Simulation summary

DFT (PBEsol) predicts that Al2NP (R3m) (P = 6 GPa) has a volume per atom of 14.2 Å^3/atom.